First-principles data

r²SCAN predicts that a (120)-oriented surface of orthorhombic AlInO3 in Pnma has a surface energy σ of 1.58 J/m².
r²SCAN predicts that a (0001)-oriented surface of rhombohedral Zr2Y2N3 in R-3m has a surface energy σ of 1.10 J/m².
r²SCAN gives a (110)-oriented surface of tetragonal AlNaSe2 in I4/mcm (remark: may be polar) a surface energy σ of 0.95 J/m².
r2SCAN+rVV10 predicts that a (01-14)-oriented surface of trigonal SnZrSe4 in P-3m1 has a surface energy σ of 0.45 J/m².
r²SCAN predicts that the (301) surface of VCr8 in I4/mmm has a surface energy σ of 2.74 J/m².
GGA-PBEsol predicts that a (310)-oriented surface of tetragonal TiSc4N5 in I4/m has a surface energy σ of 1.38 J/m².
r²SCAN gives a (10-12)-oriented surface of trigonal Zn2SrSb2 in P-3m1 a surface energy σ of 0.46 J/m².
GGA-PBEsol gives a (111)-oriented surface of cubic TiCu3Te4 in P-43m a surface energy σ of 0.52 J/m².
r2SCAN+rVV10 gives a (110)-oriented surface of monoclinic KSbS2 in C2/c a surface energy σ of 0.27 J/m².
r2SCAN+rVV10 predicts that the (130) surface of Mg5Te4S in I-4 has a surface energy σ of 0.58 J/m².
r2SCAN+rVV10 gives a (110)-oriented surface of orthorhombic Mg2AsN3 in Cmc21 a surface energy σ of 1.86 J/m².
r2SCAN+rVV10 predicts that a (011)-oriented surface of orthorhombic Ag2SbSe3 in Pnma has a surface energy σ of 0.49 J/m².
r²SCAN predicts that a (10-10)-oriented surface of GaNb2C MAX phase has a surface energy σ of 2.01 J/m².
r²SCAN gives a (110)-oriented surface of half-Heusler CuMgSb in F-43m a surface energy σ of 0.83 J/m².
r²SCAN gives a (112)-oriented surface of tetragonal PtNdGe in I41md a surface energy σ of 1.09 J/m².
r²SCAN predicts that a (10-14)-oriented surface of rhombohedral Co9ZrSc2 in R-3m has a surface energy σ of 2.22 J/m².
r²SCAN gives the (011) surface of TaZnAl in Amm2 a surface energy σ of 2.18 J/m².
r2SCAN+rVV10 predicts that a (103)-oriented surface of tetragonal Hf3SiO8 in I-42m has a surface energy σ of 1.90 J/m².
r²SCAN gives a (100)-oriented surface of cubic GeSi7 in P-43m (remark: may be polar) a surface energy σ of 1.45 J/m².
r²SCAN predicts that a (11-22)-oriented surface of hexagonal ZrHf3 in P63/mmc has a surface energy σ of 2.15 J/m².
r2SCAN+rVV10 gives a (101)-oriented surface of tetragonal InAgSiS4 in I-4 (remark: may be polar) a surface energy σ of 0.64 J/m².
r2SCAN+rVV10 gives a (110)-oriented surface of orthorhombic CdLi2I4 in Pnma (remark: perhaps lowered by a distortion) a surface energy σ of 0.25 J/m².
r²SCAN gives a (11-1)-oriented surface of monoclinic Al9Fe2 in P21/c a surface energy σ of 1.36 J/m².
r²SCAN gives a (021)-oriented surface of orthorhombic Ni2VP3 in Pnma (spin-paired calculation) a surface energy σ of 1.10 J/m².
r2SCAN+rVV10 gives a (103)-oriented surface of tetragonal Sn2HgMgP4 in I-4 (remark: may be polar) a surface energy σ of 0.85 J/m².
r²SCAN predicts that a (010)-oriented surface of orthorhombic AlCoFe2 in Immm has a surface energy σ of 2.32 J/m².
r²SCAN gives a (10-11)-oriented surface of rhombohedral CsTe2O6 in R-3m (remark: may be polar) a surface energy σ of 0.96 J/m².
r2SCAN+D4 predicts that a (001)-oriented surface of orthorhombic GeTe in Pnma has a surface energy σ of 0.30 J/m².
r²SCAN predicts that a (100)-oriented surface of orthorhombic TlFe2Sc6 in Immm has a surface energy σ of 1.24 J/m².
GGA-PBEsol gives a (001)-oriented surface of orthorhombic CuPdHf4 in Cmmm a surface energy σ of 2.07 J/m².
r²SCAN gives a (210)-oriented surface of tetragonal Co5Fe11 in P4/mmm a surface energy σ of 2.82 J/m².
r²SCAN gives a (01-15)-oriented surface of rhombohedral Al2ScYC2O2 in R-3m a surface energy σ of 1.43 J/m².